First-principles data

PBEsol ΔSCF on r²SCAN+rVV10 geometries predicts that a surface Hf atom (bonded to 6 O, and to F of the adsorbate; 1.3 Å below the adsorbate-free surface's top heavy atom) beside reacted SiMe3F (split into C3H9Si (on O) and F (on Hf)) on clean monoclinic HfO2(-111) slab (at a coverage of 0.76/nm²) (remark: its lab check passed, but had no case like this; its calibration, in a metal, may not carry over; other products may be lower; less sure for a transition metal in a compound) has a Hf 4f7/2 binding energy (referenced to the vacuum level of the adsorbate-free surface, calibrated to one measured line) of 21.32 eV.